According to PBE, FeSi-type AlPt has a ΔEf of -1.04 eV atom⁻¹. In experiments on AlPt (P213), the formation enthalpy is -47.95 kcal/mol (298 K).
According to r2SCAN, CN5Zr6 (P-3m1, #164) has a ΔEf of -1.85 eV atom⁻¹.
According to MACE-MPA-0 (machine-learned potential), Co3GeSi2Ti3 (P-6, #174) has a ΔEf of -0.73 eV atom⁻¹.
At the LDA level, WMoS4 (Pm) (remark: doubtful: it includes the strain energy of another functional's geometry) shows a ΔEf of -1.05 eV atom⁻¹.
According to rev-vdW-DF2, a 2D slab of BrCl3Ni2 (C2/m, #12) (1-layer-thick film) has a ΔEf of -0.67 eV atom⁻¹.
According to SevenNet-l3i5 (machine-learned potential), AlGeSr (P-6m2, #187) has a ΔEf of -0.48 eV atom⁻¹.
According to PBE, Mg2O6SiSn (R3, #146) has a ΔEf of -2.26 eV atom⁻¹.
At the PBE level, galena (PbS) (Fm-3m) (remark: doubtful: it includes the strain energy of another functional's geometry) shows a ΔEf of -0.54 eV atom⁻¹. As measured, it has a formation enthalpy of -100 kJ/mol, or -0.518 eV/atom (298 K).
At the PBE level, TiW (Cmmm) (remark: doubtful: it includes the strain energy of another functional's geometry) shows a ΔEf of 0.01 eV atom⁻¹.
At the PBEsol level, Mg4AlIn3P4O20 (P1) shows a ΔEf of -2.36 eV atom⁻¹.
According to PET-OMat-S (machine-learned potential), a 2D slab of Pt2SSe3 (P2/m, #10) (1-layer-thick film) (remark: doubtful: it includes the strain energy of another functional's geometry) has a ΔEf of -0.37 eV atom⁻¹.
At the r2SCAN level, B4LaLuRh6 (P6/mmm, #191) shows a ΔEf of -0.74 eV atom⁻¹.
According to PET-OMat-S+D3(BJ) (machine-learned potential), Al3InN8SbY3 (Pm, #6) has a ΔEf of -1.07 eV atom⁻¹.
According to PET-OMat-S (machine-learned potential), Ge2Si (P3m1, #156) has a ΔEf of 0.02 eV atom⁻¹.
According to PBEsol, AsGa5P4 (Cm, #8) has a ΔEf of -0.39 eV atom⁻¹.
According to PW91, rock-salt TiN (Fm-3m) (remark: doubtful: it includes the strain energy of another functional's geometry) has a ΔEf of -1.78 eV atom⁻¹. When TiN (Fm-3m) is measured, the formation enthalpy is -80.5 kcal/mol (face-centred cubic).
At the PBEsol level, NbRu5TaTi3 (Pm, #6) shows a ΔEf of -0.55 eV atom⁻¹.
At the PBEsol level, NbTi3Si2Ge2 (Pmmm) shows a ΔEf of -0.52 eV atom⁻¹.
According to LDA, AsClTa (R3m, #160) has a ΔEf of -0.64 eV atom⁻¹.
According to MACE-MPA-0 (machine-learned potential), CdMg3O6Zn2 (Pm, #6) has a ΔEf of -2.07 eV atom⁻¹.
At the MACE-MPA-0 (machine-learned potential) level, CuIr (P4/mmm, #123) shows a ΔEf of 0.26 eV atom⁻¹.
At the PBE+D3(BJ) level, In2SSe (P6_3mc, #186) shows a ΔEf of -0.54 eV atom⁻¹.
At the MACE-MPA-0 (machine-learned potential) level, CrFeBr6 (R3) (remark: not the ground state; doubtful: it includes the strain energy of another functional's geometry) shows a ΔEf of -0.75 eV atom⁻¹.
At the MACE-MPA-0 (machine-learned potential) level, HfN3NbTi (I4mm, #107) shows a ΔEf of -1.52 eV atom⁻¹.